orthorhombic (Pca2_1) ZrO2(001) ferroelectric capacitor with Mo(110) electrodes at zero bias, 8 cation planes thick, bcc Mo strained to fit the film, abrupt single-domain model, polarization counted from cubic fluorite, with 1/2 O removed and 1/2 N added for each outermost cation at its top interface; RPBE on r²SCAN+rVV10 geometries (remark: not checked against measurements; such voltages were far off in lab checks, mostly with the wrong sign); built-in voltage V_bi (top minus bottom electron barrier, D = 0) -0.39 V
orthorhombic (Pca2_1) Hf0.5Zr0.5O2(111) ferroelectric capacitor with Ru(0001) electrodes at zero bias, 6 cation planes thick, ordered alloy, hcp Ru strained to fit the film, abrupt single-domain model, polarization counted from cubic fluorite, with Al in place of the metal of the electrode's first plane at its top interface; r²SCAN+rVV10 (remark: not checked against measurements; such voltages were far off in lab checks, mostly with the wrong sign); built-in voltage V_bi (top minus bottom electron barrier, D = 0) -0.52 V
orthorhombic (Pca2_1) ZrO2(001) ferroelectric capacitor with W(110) electrodes at zero bias, 8 cation planes thick, bcc W strained to fit the film, abrupt single-domain model, polarization counted from cubic fluorite, with 1/2 N added for each outermost cation at its top interface; LDA on r²SCAN+rVV10 geometries (remark: not checked against measurements; such voltages were far off in lab checks, mostly with the wrong sign); built-in voltage V_bi (top minus bottom electron barrier, D = 0) -0.20 V
a shorted capacitor of polar (Pca21) Hf0.5Zr0.5O2 (001) between Ti-ended TiN(111) electrodes, 8 cation planes thick, ordered alloy, rock-salt TiN strained to fit the film, abrupt single-domain model, polarization counted from cubic fluorite, with 1/2 O removed and 1/2 N added for each outermost cation at its top interface; r²SCAN+rVV10 (remark: not checked against measurements; such voltages were far off in lab checks, mostly with the wrong sign); built-in voltage V_bi (top minus bottom electron barrier, D = 0) 0.15 V